RbK3In2Cl6 (space group C2/m); r2SCAN+rVV10; distance to the next valence band 0.00 eV
Rb₃BS₃ (space group P2₁/c); r2SCAN+rVV10; hole mass (at 13° from a) 3.6 m_e; hole mass (along b) 10 m_e; hole mass (at 13° from the normal to the ab plane) 13 m_e
rhodium oxyhydroxide (RhO(OH)) (space group Pmn2₁); r2SCAN; energy above hull 0.0 meV/atom; cohesive energy 4.38 eV/atom; density 6.85 g/cm³
ordered Hf₀.₂₅Zr₀.₇₅Cu (space group Cm); r2SCAN; field gradient Vzz (Hf) -12.9 ×10²¹ V/m²; field gradient's asymmetry (Hf) 0.20; quadrupole coupling size (Hf) 1051 MHz; highest NQR line (Hf) 224 MHz
W₂Nb₃Ta₄ (space group C2/m); r2SCAN; states at the Fermi level 1.04 per eV per atom
Rh₃MgLi₄O₈ (space group R3̄m); r2SCAN; mean Bader basin volume (Li) 3.0 Å³; mean Bader basin volume (Mg) 4.4 Å³; mean Bader basin volume (Rh) 11.3 Å³; mean Bader basin volume (O) 12.2 Å³
Ir₂VTiCa (space group I4̄m2); r2SCAN; quadrupole coupling size (Ti) 29.1 MHz; highest NQR line (Ti) 6.24 MHz; field gradient Vzz (V) 2.81 ×10²¹ V/m²; field gradient's asymmetry (V) 0.00; quadrupole coupling size (V) 3.54 MHz; highest NQR line (V) 0.758 MHz
GaMgCa₄ (space group C2/c); r2SCAN; resistivity times mean free path along worst axis 35.6 ×10⁻¹⁶ Ω m²
Au₄PtMg₂ (space group I4/mmm); r2SCAN; shear modulus 45.7 GPa; Young's modulus 122 GPa; Poisson ratio 0.34; density 13.5 g/cm³; hydrostatic bulk modulus 124 GPa; universal anisotropy index 0.60
Al₂Ag₄Sc₃ (space group C2/m); r2SCAN; interband ε2 (0.5 eV) 82; interband ε2 (0.75 eV) 45; interband ε2 (1 eV) 34; interband ε2 (1.25 eV) 25; interband ε2 (1.5 eV) 19; interband ε2 (2 eV) 12
GaLiAs₂O₇ (space group C2); r2SCAN; electron density of states mass 0.39 m_e; effective density of conduction states at 300 K 6.2e+18 per cm³; distance to the next conduction band 3.55 eV; hole mass 3.9 m_e; hole density of states mass 5.5 m_e; effective density of valence states at 300 K 3.3e+20 per cm³
AcCeCs₂S₄ (space group P2/m); r2SCAN+rVV10; energy above hull 8 meV/atom; cohesive energy 4.91 eV/atom; density 4.78 g/cm³; formation energy with spin-orbit coupling -2.152 eV/atom
As₂OS₂ (space group P1); r2SCAN+rVV10; bulk modulus 20 GPa
Al3AsSe3 (space group Cm); r2SCAN+rVV10; electrons per atom (filled shells, Al 3p) 1.7; electrons per atom (filled shells, As 4s) 1.4; band centre from the valence band top (filled shells, As 4s) -11.32 eV; electrons per atom (filled shells, As 4p) 3.9; band centre from the valence band top (filled shells, As 4p) -3.07 eV; electrons per atom (filled shells, Se 4p) 4.6
copper aluminate (CuAl₂O₄) (space group Cm); HSE06; calculated band gap 0.91 eV
Sn₄Au₃PtSr₂ (space group P4̄m2); r2SCAN; states at the Fermi level 0.44 per eV per atom
Zn₂Ir₄Ba₃ (space group C2/m); r2SCAN; resistivity times mean free path along worst axis 70.7 ×10⁻¹⁶ Ω m²; spin polarisation of current 21 %
SnCoZnO₄ (space group Imma); r2SCAN+U; elastic constant (C44) 86.8 GPa; elastic constant (C55) 72.6 GPa; elastic constant (C66) 47.8 GPa
Mg5Ni4Ag (space group P4/mmm); r2SCAN; mean Bader charge (Mg) 1.56 e; mean Bader charge (Ni) -1.64 e; mean Bader charge (Ag) -1.21 e
Cr₂V (space group I4/mmm); r2SCAN (remark: metallic, and in good metals electrons carry most of the heat); bulk over shear modulus 1.26; longitudinal sound speed 5.87 km/s; transverse sound speed 3.64 km/s; mean sound speed 4.02 km/s; Debye temperature 512 K; minimum lattice thermal conductivity 1.3 W/(m K)
SrTl₂Br₄ (space group C2/m); r2SCAN+rVV10; calculated band gap 3.52 eV
Fe₂O₅P (space group C2/c); r2SCAN+SOC; magnetic anisotropy constant 0.52 MJ/m³; magnetic anisotropy energy 0.15 meV per magnetic atom
CoNi12Sb3 (space group P4/mmm); r2SCAN; plasma frequency 2.52 eV; rms Fermi velocity 1.85 ×10⁵ m/s; resistivity times mean free path 18.8 ×10⁻¹⁶ Ω m²; lowest plasma frequency 2.30 eV; highest plasma frequency 2.63 eV; resistivity times mean free path along best axis 16.8 ×10⁻¹⁶ Ω m²
AuK₂RbO₂ (space group Pnnm); r2SCAN; distance to the next valence band 0.00 eV
IrCs₃F₆ (space group C2/m); r2SCAN; nearest neighbours (Ir–F) 2.02 Å; nearest neighbours (Cs–F) 2.83 Å
GaIr₂BaGe (space group P4/nmm); r2SCAN; quadrupole coupling size (Ga) 0.194 MHz; highest NQR line (Ga) 0.097 MHz; field gradient Vzz (Ge) -2.20 ×10²¹ V/m²; field gradient's asymmetry (Ge) 0.00; quadrupole coupling size (Ge) 10.4 MHz; highest NQR line (Ge) 1.74 MHz
PbBiO(AsO4) (space group C2/m); r2SCAN shifted to the HSE06 gap; onset of direct absorption at 1 per μm 3.91 eV; calculated onset above band gap 0.15 eV; onset of direct absorption at 10 per μm 4.94 eV; direct absorption at 589 nm 0.00 per μm; efficiency of an ideal solar cell 0.5 μm thick by direct absorption 0.1 %
SrK₂I₂Cl₂ (space group I4/mmm); r2SCAN+rVV10; hole mass (in the ab plane) 3.6 m_e; hole mass (along c) 4.1 m_e
Cu₂RhNi (space group P4mm); r2SCAN; plasma frequency 5.68 eV; rms Fermi velocity 5.07 ×10⁵ m/s; resistivity times mean free path 9.28 ×10⁻¹⁶ Ω m²; lowest plasma frequency 5.40 eV; highest plasma frequency 5.81 eV; resistivity times mean free path along best axis 8.23 ×10⁻¹⁶ Ω m²
Rh₅La₂As₂ (space group P4/mmm); r2SCAN; electrons per atom (filled shells, La 5d) 2.1; band centre from the Fermi level (filled shells, La 5d) -2.86 eV; electrons per atom (filled shells, La 4f) 0.2; band centre from the Fermi level (filled shells, La 4f) -1.97 eV; electrons per atom (filled shells, Rh 4d) 8.3; band centre from the Fermi level (filled shells, Rh 4d) -2.41 eV
TiV2C2 (space group Immm); r2SCAN; interband ε2 (3 eV) 11; interband ε2 (5 eV) 11
FeTiSi (space group P6̄2m); r2SCAN; formation energy -0.65 eV per atom